DFT results

Compound; Space group; Case; Method; Remark; Result
Ge(100)-(2×1):H, one H per surface dimer atom; -; reaction Ge-H* + Sn(NMe2)4 → Ge-Sn(NMe2)3* + HNMe2 (ligand exchange on a hydrogen-ended surface), lateral cell area of 1.28 nm²; RPBE//r²SCAN+rVV10; not checked against measurements; "activation barrier (from the adsorbed state) 0.27 eV; transition-state energy (relative to the separated reactants) 0.95 eV; reverse barrier (from the adsorbed products) 0.70 eV; overall barrier (largest rise from any state to a later one, desorption included) 0.95 eV"
saturated GaN(10-10) with one Ga–OH bond per topmost Ga and one N–H bond per topmost N; -; band of the N-H stretch of weakly hydrogen-bonded NH bonded to three Ga (6 modes per cell), A_cell = 1.0 nm²; PBEsol; not checked against measurements; infrared intensity (per cell, field normal to the surface) 89 km/mol
H-passivated Si(001)-2×1, except at the reaction site, with a single As atom in the closest non-bonded top-layer site of the same type; -; reaction SiH2Cl2(g) → SiH2Cl* + Cl* (dissociative adsorption) at the two atoms of one dimer (bare Si and bare Si), H-free As, 2.36 nm² cell; transition-state theory on HSE06-D3(BJ)//r²SCAN+rVV10; r2SCAN+rVV10 missed its lab check on barriers; "log10 of the rate of crossing the barrier in s⁻¹ (from the gas at 1 Torr, per free site, 400 °C) 4.6; log10 of the rate of crossing the barrier in s⁻¹ (from the gas at 1 Torr, per free site, 600 °C) 3.9; log10 of the rate of crossing the barrier in s⁻¹ (from the gas at 1 Torr, per free site, 800 °C) 3.5; log10 of the rate of crossing the barrier in s⁻¹ (from the gas at 1 Torr, per free site, 1000 °C) 3.2"
second transition state in the aqueous oxidation of the Si-As bond of Si(OH)3-AsH2 (a cluster model of arsenic-doped silicon) by peracetic acid; -; "3 further explicit waters, etchant at 1 mol/L, multistep oxidation; at this point: Si-O forms"; ωB97M-V/SMD//B3LYP-D4; -; "Si-As Wiberg bond order (bond to the leaving group) 0.65; intrinsic atomic orbital charge on the central Si 1.69 e; intrinsic atomic orbital charge on the leaving As 0.84 e; Si-O Wiberg bond order (forming bond) 0.22"
wurtzite aluminium nitride; P63mc; B_{Al}, charge +1, spin 1/2, about Cs symmetry, nucleus: N with 3 Al at 1.88 to 1.90 Å, with the most spin; DD-PBE0 on HSE06 geometries; -; "isotropic ¹⁴N hyperfine coupling a 24.0 MHz; axial ¹⁴N hyperfine coupling b (A∥ = a + 2b) 36.9 MHz; quadrupole coupling eQVzz/h of ¹⁴N 5.85 MHz; net spin on the atom (in its Voronoi cell) 0.811 electrons"
Si-Ge bond oxidation in an aqueous medium with HO2⁻ as the oxidant (SiGe represented by a SiF3-GeH3 cluster); -; with 3 extra water molecules treated explicitly, 1 mol L⁻¹ etchant, oxidation via a multistep mechanism; ωB97M-V/SMD//B3LYP-D4; this method missed its lab check; "electronic energy of the reactant complex relative to the separated reactants -26.5 kJ/mol; electronic energy of the intermediate relative to the separated reactants (adduct) -118.5 kJ/mol; electronic energy of the second transition state relative to the separated reactants (Ge-O forms, Si-Ge breaks, O-O breaks and H transfer) -69.9 kJ/mol; electronic energy of the product complex relative to the separated reactants -598.9 kJ/mol"
gas-phase reaction [AgBr]2 → 2 AgBr; -; -; a collision-limit estimate on PBE0-D3(BJ); not checked against measurements; "log10 of an upper bound on the high-pressure rate constant in s⁻¹ (200 °C) -3.1; log10 of an upper bound on the high-pressure rate constant in s⁻¹ (300 °C) 0.4; log10 of an upper bound on the high-pressure rate constant in s⁻¹ (400 °C) 2.8"
monoclinic P21/c ZrO2 co-doped with Al (3.12%) and Ta (3.12%) on the cation sublattice; -; cell and ions relaxed to zero stress, single Zr30AlTaO64 SQS cell; r2SCAN; not checked against measurements; mean optical permittivity 4.84
adsorbed AlFI2 on Al/Ni-terminated NiAl(110); -; -; optB88-vdW//rev-vdW-DF2; "the same calculation in rev-vdW-DF2 missed its lab check on binding energies; a bond is so stretched that an adsorbate may be little more than its pieces; some starts fell apart, so it may be short-lived"; "harmonic free energy of adsorption at 10 Pa (200 °C) -0.75 eV; harmonic free energy of adsorption at 10 Pa (300 °C) -0.48 eV; harmonic free energy of adsorption at 10 Pa (400 °C) -0.21 eV"
CH3NC(CH2)NCH3 adsorbed on Si-terminated IrSi(011) (axes b < a < c); -; -; rev-vdW-DF2; this method missed its lab check; formation energy (against CH4(g), NH3(g) and H2(g)) 3.44 eV
the aqueous conversion of [Pb(HO2)(OH)(H2O)2] (distorted seesaw, singlet, ligand bound by 1 O, protonated at O) to [Pb(HO2)(OH)(H2O)] (trigonal pyramidal, singlet, ligand bound by 1 O, protonated at O); -; "balanced by liquid water; ligand, in any protonation state: peroxide"; LC-ωPBE-D3(BJ)/SMD//B3LYP-D4 with no outer waters; not checked against measurements; standard Gibbs energy change at 25 °C -14.1 kJ/mol
hcp zinc metal; P63/mmc; monocrystalline with (0001) top facet, current flow along [11-20], zero surface specularity; r²SCAN + a Boltzmann size-effect model; -; "thin-film resistivity at 295 K (5 nm thick) 12.8 μΩ cm; thin-film resistivity at 295 K (10 nm thick) 10.1 μΩ cm; thin-film resistivity at 295 K (20 nm thick) 8.56 μΩ cm"
monoclinic zirconium oxide; P21/c; C_{O}–Mg_{Zr} complex, O site (3 × Zr, 2.05–2.16 Å), q = +2; r2SCAN; such values missed their lab check; initial-state O 1s binding-energy shift from the perfect crystal (one atom 4.1 Å from the defect's centre) 0.77 eV
In diffusion in fcc Cu (bulk); -; -; RPBE; the same calculation in r2SCAN missed its lab check; activation energy including any defect formation 1.46 eV
the aqueous cleavage of the Si-O bond of SiF3-OSi(OH)3 (a cluster model of SiO2) by water; -; 3 further explicit waters, in pure water, associative path; B3LYP-D4/C-PCM; this method missed its lab check; Gibbs energy rise at 25 °C (between the two points that set ωB97M-V's barrier) 20.6 kJ/mol
amorphous In-Ga-Zn-O (In:Ga:Zn = 3:1:2); -; Zn atom (bonded to 4 O at 1.92 to 2.02 Å), non-defective cell, melt-quench realization 1; r²SCAN with semicore states; "such values missed their lab check; a learned potential made the glass; the sign means little, as η is near 1"; quadrupole coupling C_Q of ⁶⁷Zn -11.8 MHz
gadolinium-doped HfO2 in the polar Pca2_1 phase, Gd on 6.25% of cation sites with compensating V_O on 1.56% of O sites; -; ε_biax = +1%, (001) film, one Hf30Gd2O63 SQS, monodomain, axes: 1 long, 3 along P (P = 0 in fluorite); LDA; not checked against measurements; "piezoelectric constant e33 -1.70 C/m²; piezoelectric constant e31 -1.48 C/m²; piezoelectric constant e32 -1.40 C/m²; piezoelectric constant e15 -0.24 C/m²; piezoelectric constant e24 0.61 C/m²"
a-HfO2 slab with 6.7 surface OH per nm²; -; "reaction Hf(NMe2)4 → HfC8H24N4(H)* (in which the surface's O-H bond parts, with what it took from the surface in brackets; Hf(NMe2)4 = tetrakis(dimethylamido)hafnium) at a full inhibitor layer of ethanol (bound by EtOH + OH* → C2H5O* + H2O; 5.9 per nm²), less one molecule per cell,, 1.19 nm² supercell, gas pressure 10 Pa"; transition-state theory on ωB97M-V//r²SCAN+rVV10; "not checked against measurements; one patch of a glass that a learned potential made; with estimated vibrations"; log10 of the rate constant of the reaction from the adsorbed state in s⁻¹ (250 °C) 2.3
the reaction CH3CC(O)CCHCHC* → CH2CC(O)CCHCHC* + H* on Ir(111); -; -; r²SCAN+rVV10//rev-vdW-DF2; not checked against measurements; reaction energy (each species adsorbed separately) -0.21 eV
atomic Cl adsorbed on GaAs(100)-(2×2), ending in As-S pairs; -; surface concentration 0.78E14 cm-2; HSE06-D3//r²SCAN+rVV10; not checked against measurements; "adsorption energy (negative if bound) -2.16 eV; adsorption energy (against half a free Cl2 molecule) -0.85 eV"
interstitial Mo atom in organosilicate glass (SiCOH) with 25% CH2 bridges; -; charge: +1, configurational average over supercells; PBEsol on r²SCAN geometries; "not checked against measurements; the glass is a bond-switching model; an electronic state is unsure"; barrier to migrate 10 Å from its lowest site 1.29 eV
a-SiO2 slab with 4.1 surface OH per nm²; -; "reaction O-H* + Hf(NMe2)4 → O-Hf(NMe2)3* + HNMe2 (Hf(NMe2)4 = tetrakis(dimethylamido)hafnium) at a full inhibitor layer of pivalic acid (bound by tBuCOOH + OH* → C5H9O2* + H2O; 2.8 per nm²), less one molecule per cell,, 1.45 nm² supercell, gas pressure 10 Pa"; transition-state theory on HSE06-D3(BJ)//r²SCAN+rVV10; "not checked against measurements; from a constrained structure, not a true saddle; one patch of a glass that a learned potential made; the slab has a lower form; the true top may be higher; with estimated vibrations"; "log10 of the net rate per site in s⁻¹, ignoring competing reactions (150 °C) 0.1; log10 of the net rate per site in s⁻¹, ignoring competing reactions (250 °C) -0.9; log10 of the net rate per site in s⁻¹, ignoring competing reactions (350 °C) -1.6"
clean (010)-oriented NiSi surface (Pnma convention, b shorter than a and c); -; N atom (bonded to 2 C and Si) of intact adsorbed SiH2(NMe2)2, areal coverage of 0.89 per square nanometer; PBEsol ΔSCF on r²SCAN+rVV10 geometries; "not checked against measurements; the thin slab distorts; the surface is metastable, as it has a lower form; the hole is probably overscreened in this small cell"; core-level N 1s binding-energy shift (relative to N bonded to 2 C and Si in gaseous SiH2(NMe2)2, after adding the adsorbate-free surface's work function) -0.15 eV
Nb(110) bearing 0.8 terrace F per nm²; -; etch step *NbF4 + *F → NbF5(g) (the Nb is an adatom, and takes F from the terrace), A = 1.23 nm² per surface cell; rev-vdW-DF2//r²SCAN+rVV10; "not checked against measurements; its electronic state is in doubt; other bonds change too"; desorption energy of the gaseous product (from its lowest adsorbed form found) 2.37 eV
bare Ru(0001) surface; -; "reaction Hf(OtBu)4 → C16H35HfO4* + H* (by C-H scission; Hf(OtBu)4 = tetrakis(tert-butoxo)hafnium) at a full inhibitor layer of ethanol (bound by EtOH → C2H5O* + ½ H2; 5.7 per nm²), 1.57 nm² supercell, gas pressure 10 Pa"; transition-state theory on optB88-vdW//r²SCAN+rVV10; "not checked against measurements; assumes that the H is carried off; the inhibitors move aside, over an unknown barrier; with estimated vibrations"; "log10 of the net rate per site in s⁻¹, ignoring competing reactions (150 °C) -14.9; log10 of the net rate per site in s⁻¹, ignoring competing reactions (250 °C) -13.2; log10 of the net rate per site in s⁻¹, ignoring competing reactions (350 °C) -12.0"
amorphous InGaZnO4 (cooled at 270 K/ps); -; "O atom (bonded to 1 In, 1 Ga and 1 Zn; to 1 In, 1 Ga and 2 Zn without the defect; 2.71 Å from the defect) at an O vacancy (charge +2; the missing O was bonded to 3 In and 1 Ga; nearest metals In at 2.0 Å, In at 2.2 Å, Ga at 2.8 Å, In at 2.8 Å and In at 3.5 Å)"; r2SCAN; "not checked against measurements; a learned potential made the glass; the structure isn't a minimum in HSE06; includes a lasting rearrangement of the glass; without the cell's charged background, about 0.2 eV higher per unit of positive charge; with the core hole its sign may differ"; "initial-state O 1s binding-energy shift (relative to its element's mean in the defect-free film) -0.20 eV; initial-state O 1s binding-energy shift (relative to the same atom without the defect) -0.44 eV"
TaF5 + TiCl4 → TaClF4 + TiCl3F (gas-phase ligand exchange); -; -; collision-limit rate theory on ωB97M-V//ωB97X-D3(BJ); "not checked against measurements; no saddle was found, and the real rate may be far lower"; "log10 of an upper bound on the rate constant in cm³ molecule⁻¹ s⁻¹ (100 °C, high-pressure limit) -9.8; log10 of an upper bound on the rate constant in cm³ molecule⁻¹ s⁻¹ (200 °C, high-pressure limit) -9.7; log10 of an upper bound on the rate constant in cm³ molecule⁻¹ s⁻¹ (300 °C, high-pressure limit) -9.7; log10 of an upper bound on the rate constant in cm³ molecule⁻¹ s⁻¹ (400 °C, high-pressure limit) -9.6"
CO adsorbed on the Si-terminated Mo5Si3(110) surface; -; -; rev-vdW-DF2; -; "shortest bond from adsorbate C to surface Mo 2.00 Å; C-O bond length within the adsorbate 1.17 Å"
the aqueous cleavage of the Si-N bond of Si(NH2)2F-NHSiH3 (a cluster model of silicon nitride) by HF; -; no further explicit waters, etchant at 1 mol/L, associative path; ωB97M-V/C-PCM//B3LYP-D4; "this method missed its lab check; probably overstates the barrier, as another protonated group would leave first; ωB97M-V's Si-N barriers are far below those from measured etch rates"; "Gibbs energy barrier at 25 °C (largest rise from the reactants or any minimum reached first, even off the path) 126.4 kJ/mol; log10 of the Eyring rate per bond in s⁻¹ (25 °C, 1 mol/L of etchant) -9.4"
cubic boron monophosphide; F-43m; As solute atom at an P lattice site, coherent TB on (111),, rotational twin, q = 0, referenced to the corresponding bulk site; r²SCAN (VASP); not checked against measurements; "site energy (1.0 Å from the fault's middle towards the cation face, in hexagonal stacking) -0.048 eV; site energy (1.6 Å from the fault's middle towards the anion face, in cubic stacking) -0.002 eV; site energy (3.6 Å from the fault's middle towards the cation face, in cubic stacking) 0.003 eV; site energy (4.3 Å from the fault's middle towards the anion face, in cubic stacking) 0.001 eV; site energy (6.9 Å from the fault's middle towards the anion face, in cubic stacking) 0.000 eV"
cubic (B1) Zn0.67Mg0.33O with 4.17% Na on the cation sublattice and 2.08% compensating vacancies on the O sublattice; -; cell and ions relaxed to zero stress, single Zn30Mg16Na2O47 SQS cell; r²SCAN+rVV10; -; "mean Bader charge of Zn 1.31 e; mean Bader charge of Mg 1.75 e; mean Bader charge of Na 0.85 e; mean Bader charge of O -1.47 e"
aqueous [Cr(NH3)4(OH)(H2O)]²⁺; -; octahedral, quartet; B3LYP-D4/C-PCM with no outer waters; -; highest harmonic wavenumber 3805 cm-1